Computed values

PtSn4-type IrSn4, -1.5% (001) biaxial strain / DFT (PBEsol) (remark: doubtful) / electronic density of states near the Fermi level (within about 0.2 eV) 0.447 states/eV per atom / strain energy 5.168 meV/atom